W2CrO9 (space group P4/mmm) was studied in MS2, where its calculated band gap E$_{g}$ equals 0.00 eV.

Within GGA-PBEsol, ordered In$_{0.875}$Al$_{0.125}$P$_{0.375}$Sb$_{0.625}$ (space group P3m1) ((0001) in-plane biaxial strain of +2.4%, no out-of-plane cell relaxation) is found to have an average distance from each atom to its closest neighbor of 2.673 Å, a minimum first-shell distance around Sb of 2.787 Å and a largest Sb–ligand distance in the first coordination shell of 2.856 Å.

Within GGA-PBE, hexagonal TiB$_{2}$ (strained +1.12% in shear between [0001] and [1$\bar{1}$00]) is found to have a density of states within about 0.2 eV of the Fermi energy of 0.131 states/eV per atom, a strain-induced change in total energy of 0.861 meV per atom and a σ$_{shear}$ of 2.884 GPa.

ZrPdNi$_{2}$Si$_{4}$ (space group Pm) was studied in GGA-PBEsol, where its mean atomic volume equals 14.0 Å3/atom.

W was studied in PET-OMat-S (machine-learned potential), where its longitudinal wave speed c$_{L}$ in a polycrystal equals 5.053 km s⁻¹, its speed of sound (shear waves, polycrystal) equals 2.740 km s⁻¹ and its Debye characteristic temperature from elastic data equals 360.0 K. Experimentally, it has a longitudinal speed of sound of 5208 m/s (bcc, polycrystal), a transverse speed of sound of 2.89 km/s (ultrasonic) and a Debye temperature of 315 K (calorimetric, fit at T near theta/2).

Within GGA-PBEsol, Li$_{2}$VNbO$_{6}$ (space group R3) (with the lattice vectors of Li$_{2}$TaNbO$_{6}$) is found to have a hole eff. mass (directional harmonic avg.) of 2.393 mₑ.

Within HSE06@PBE, Li2TaNbO6 (space group C2) (+1% biaxial strain in the (100) plane) is found to have a calculated band gap E$_{g}$ of 5.78 eV.

A two-dimensional (2D) nanosheet of AsI$_{3}$ (+2% in-plane biaxial strain) was studied in HSE06@PBE, where its calculated band gap E$_{g}$ equals 2.92 eV.

LaBi3 (space group Pm-3m) was studied in PBE+D3, where its mean atomic volume equals 30.5 Å3/atom.

MnFeNi$_{6}$ (space group Fm$\bar{3}$m) (biaxially strained by -2.25% in the (001) plane) was studied in GGA-PBE, where its density of states within about 0.2 eV of the Fermi energy equals 0.769 states/eV per atom, its spin polarization near E$_{F}$ equals -30.74 % and its highest spin magnetic moment among all atomic sites equals 3.035 μB.

Within RPBE, HfZrGeTiO$_{8}$ (space group I$\bar{4}$) is found to have a ΔH$_{f}$ of -2.71 eV per atom.

Within rev-vdW-DF2, K$_{2}$SiO$_{3}$ (space group C2/c) (remark: doubtful) is found to have a hole eff. mass (directional harmonic avg.) of 3.530 mₑ.

Within rSCAN, ordered In$_{0.25}$Ga$_{0.75}$As (space group Cm) is found to have a calculated band gap E$_{g}$ of 0.39 eV. Experiment gives In0.25Ga0.75As (alloy, F-43m) a band gap of 1.18 eV (film, strained on GaAs, optical measurement).

Ta$_{2}$Ag (space group I4/mcm) was studied in PET-OMat-S (machine-learned potential), where its ΔH$_{f}$ equals 0.48 eV per atom.

TaW6Mo (space group P2/m) (-2% biaxial strain in the (001) plane) was studied in GGA-PBE, where its density of states within about 0.2 eV of the Fermi energy equals 0.414 states/eV per atom, its strain-induced change in total energy equals 20.14 meV per atom and its average in-plane normal stress (+ tensile, − compressive) equals -10.42 GPa.

Bi$_{2}$O$_{2}$S (space group I4/mmm) was studied in PET-OMAD-S (machine-learned potential), where its mean atomic volume equals 17.4 Å3/atom.

A two-dimensional (2D) nanosheet of ZrSnSe$_{4}$ (with the lattice vectors of ZrSnS$_{4}$) was studied in GGA-PBE, where its average distance from each atom to its closest neighbor equals 2.689 Å, its thickness d from the bottommost to the topmost atom equals 3.318 Å and its average of the 3 shortest interatomic distances from the Se site equals 2.704 Å.

InGa2AlO6 (space group R3) (+3% uniaxial strain along [1-100], other dimensions held) was studied in GGA-PBEsol, where its strain-induced change in total energy equals 9.255 meV per atom and its uniaxial stress (tension positive) equals 9.868 GPa.

Within GFN1-xTB (tight binding), Pb$_{3}$Se$_{2}$Te (space group P$\bar{3}$m1) ((0001) in-plane biaxial strain of +1.5%, no out-of-plane cell relaxation) is found to have a min. optical phonon freq. at Γ (imag. as negative) of -72.38 cm-1.

Within CHGNet 0.3.0 (machine-learned potential), ordered Ba$_{0.5}$Sr$_{0.5}$TiO$_{3}$ (space group P4/mmm) (at a pressure of 12 GPa) is found to have a mean atomic volume of 11.9 Å3/atom.

Ga$_{3}$PAs$_{2}$ (space group P6$_{3}$mc) ((10$\bar{1}$0) in-plane biaxial strain of +1.6%, no out-of-plane cell relaxation) was studied in GGA-PBEsol, where its hole eff. mass (directional harmonic avg.) equals 0.097 mₑ, its strain-induced change in total energy equals 5.480 meV per atom and its average in-plane normal stress (+ tensile, − compressive) equals 2.733 GPa.

Within HSEsol, TaNbO$_{5}$ (space group Pm) (-2% uniaxial strain parallel to [001]) is found to have a calculated band gap E$_{g}$ of 3.49 eV.

cubic SrHfO$_{3}$ (space group Pm$\bar{3}$m) (at a pressure of 2 GPa) was studied in GGA-PBE, where its mean atomic volume equals 14.0 Å3/atom.

Ag$_{2}$O$_{3}$ (space group Fdd2) (+2.4% uniaxial strain parallel to [001]) was studied in WC, where its calculated smallest valence-to-conduction band gap at the same k-point equals 0.630 eV.